Calculated properties

Within r2SCAN meta-GGA, tetragonal Al3RuCo2 (P4/mmm, tetragonal) is found to have a calculated energy gap of 0.0 eV.

Within HSE06 hybrid DFT, Ca2Sc2CBi2 (I4/mmm) is found to have a calculated energy gap of 0.0 eV.

Within HSE06 hybrid DFT, Cs5AuP2 (P63/mmc) is found to have a calculated energy gap of 0.8 eV.

triclinic C13H6F5N (P-1, triclinic) was studied in HSE06 hybrid DFT, where its calculated energy gap equals 3.1 eV.

triclinic SnPbLi2Cl8 (P-1, triclinic) was studied in HSE06 hybrid DFT, where its calculated energy gap equals 3.5 eV.

Rb2Na2IrO4 (P21/c) was studied in HSE06 hybrid DFT, where its calculated energy gap equals 2.5 eV.

Within HSE06 hybrid DFT, monoclinic Rb6I2BrCl3 (C2/m, monoclinic) is found to have a calculated energy gap of 4.9 eV.

Within r2SCAN meta-GGA, monoclinic Ag3Pd6Ge (P2_1/m, monoclinic) is found to have a calculated energy gap of 0.0 eV.

Within HSE06 hybrid DFT, monoclinic Au2CaF12 (C2, monoclinic) is found to have a calculated energy gap of 4.1 eV.

Within HSE06 hybrid DFT, rhombohedral SnIn2MgBr6 (R3, rhombohedral) is found to have a calculated energy gap of 3.4 eV.

triclinic C13H10BrN3O3 (P-1, triclinic) was studied in r²SCAN+rVV10, where its calculated energy gap equals 2.9 eV.

La2NiPtO6 (P21/c) was studied in HSE06 hybrid DFT, where its calculated energy gap equals 3.5 eV.

Nb12NiIn3 (Pmmm) was studied in r2SCAN meta-GGA, where its calculated energy gap equals 0.0 eV.

Within HSE06 hybrid DFT, monoclinic BiCe2Cs3Se6 (C2/m, monoclinic) is found to have a calculated energy gap of 3.1 eV.

Within r2SCAN meta-GGA, U2PtSi2 (C2/m) is found to have a calculated energy gap of 0.0 eV.

monoclinic ordered WTe1.5Se0.5 (Pm, monoclinic) was studied in HSE06 hybrid DFT, where its calculated energy gap equals 0.0 eV.